Al(CH<sub>3</sub>)<sub>3</sub>F_ads + MoF<sub>4</sub>_ads → Al(CH<sub>3</sub>)<sub>2</sub>F_ads + Mo(CH<sub>3</sub>)F<sub>4</sub>_ads over Mo(110)
functional: rev-vdW-DF2
remark: this method puts whole depositions too far uphill; a pose with a barely broken bond is lower
ΔE of reaction with adsorbates at infinite separation: -0.21 eV

aminated monoclinic HfO<sub>2</sub>(001) with bridging NH<sub>2</sub> at 3.8 per nm² and bridging OH at 3.8 per nm², etch step *Hf + *NH2 + HF(g) + HF(g) → *Hf-F + HF(g) + NH3(g) (HF turning NH2 into NH3, with a second HF as the proton's relay), 1.06 nm² supercell
functional: rev-vdW-DF2//r²SCAN+rVV10
remark: not checked against measurements; the surface is metastable, as it has a lower form
ΔE (separated reactants → separated products): -0.33 eV
reaction energy ΔE = E(separated products) − E(separated reactants), best site found: -1.03 eV

methylated amorphous SiO2 (a model of SiOCH), with 2.8 Si-CH3 and 1.4 OH per nm², reaction O-H* + Si3H8 → O-SiH(SiH3)2* + H2, 1.45 nm² cell
functional: r²SCAN+rVV10
remark: not checked against measurements; one patch of a glass that a learned potential made; the slab may have a lower form
reaction energy with the products still adsorbed, referenced to the separated reactants: -1.02 eV
reaction energy between isolated reactants and isolated products: -0.97 eV
energy of desorption of the volatile product: 0.05 eV

the reaction cyclo[CCCH2CH2CCCH2CH]* → cyclo[CCCH2CH2CCCHCH]* + H* on Ru(0001)
functional: RPBE//rev-vdW-DF2
remark: not checked against measurements
ΔE of reaction with adsorbates at infinite separation: -0.24 eV

reaction Rh(acac)(cod)* + O* → Rh(cyclo[CCH2CH2CHCHCH2CH2CH])(acac)* + OH* on Rh(211), acac: acetylacetonate, cod: 1,5-cyclooctadiene
functional: RPBE//rev-vdW-DF2
remark: this method puts whole depositions too far uphill
ΔE of reaction with adsorbates at infinite separation: -0.69 eV

N<sub>2</sub>O* → N<sub>2</sub>* + O* on Ir(111)
functional: RPBE//rev-vdW-DF2
remark: not checked against measurements
ΔE of reaction with adsorbates at infinite separation: -2.34 eV

mono-H-terminated Si(100)-(2×1) (one H bonded to each dimer atom), etch step H(g) → H (on its neighbour Si), with the surface's Si-Si parted (the first reaction of H• near the Ge-Si back bond of (*Si)2(*SiH)GeH; Ge in place of the reacting Si atom), 1.18 nm² supercell
functional: HSE06-D3(BJ)//r²SCAN+rVV10 with a ωB97M-V cluster correction
remark: not checked against measurements
reaction energy referenced to the separated reactants: -0.97 eV

Pt(111) with 0.9 Br per nm² on its terrace, etch step *PtBr + *Br → PtBr2(g) (the Pt is an adatom, and takes Br from the terrace), 1.07 nm² cell
functional: RPBE//r²SCAN+rVV10
remark: not checked against measurements; its electronic state is in doubt
reaction energy with the adsorbed products as the final state: -0.29 eV

surface reaction MoO<sub>2</sub>(NH<sub>3</sub>)Br<sub>2</sub>(ads) → MoO<sub>2</sub>Br<sub>2</sub>(ads) + NH<sub>3</sub>(ads) on Mo/N-terminated β-Mo<sub>2</sub>N(001)
functional: RPBE//rev-vdW-DF2
remark: this method puts whole depositions too far uphill; the program warned about an electronic state
ΔE of reaction with adsorbates at infinite separation: -0.05 eV

clean (110) surface of tungsten, reaction Hf(NMe2)4 → C8H23HfN4* + H* (by C-H scission; Hf(NMe2)4 = tetrakis(dimethylamido)hafnium) at a full inhibitor layer of chlorotrimethylsilane (bound by SiMe3Cl → SiC3H9* + Cl*; 2.0 per nm²), less one molecule per cell,, surface cell area 1.48 nm²
functional: rev-vdW-DF2//r²SCAN+rVV10
remark: not checked against measurements; the inhibitors move aside, over an unknown barrier
reaction energy with the products still adsorbed, referenced to the separated reactants: -2.28 eV

bare TiN(100), reaction SiMe2Cl2 → SiMe2Cl* + Cl* (SiMe2Cl2 = dichlorodimethylsilane), 1.16 nm² cell
functional: optB88-vdW//r²SCAN+rVV10
remark: not checked against measurements
reaction energy with the products still adsorbed, referenced to the separated reactants: -1.58 eV

splitting of surface-bound PO into adsorbed oxygen and phosphorus atoms on Si-terminated Mo<sub>3</sub>Si(110)
functional: optB88-vdW//rev-vdW-DF2
remark: not checked against measurements
ΔE of reaction with adsorbates at infinite separation: -0.74 eV